First-principles data

Compound; Space group; Case; Theory; AMSET input high-frequency relative permittivity
pyrite-type germania; -; temperature: 300, bands: hse06, carriers: electrons, doping: 19; perturbation theory (r2SCAN); 4.9
BiCuSr₂; Fm3̄m; temperature: 300, carriers: electrons, doping: 19; DFT-r2SCAN; 31.7